1. amorphous HfO2 with 6.7 OH per nm², (cyclopentadienyl)tris(dimethylamido)hafnium adsorbed on a full inhibitor layer of pivalic acid (bound by tBuCOOH + OH* → C5H9O2* + H2O; 3.3 per nm²), less one molecule per cell,, 1.19 nm² cell: r2SCAN+rVV10 (remark: not checked against measurements; one patch of a glass that a learned potential made) adsorption energy for molecular (undissociated) adsorption, negative if favorable -1.08 eV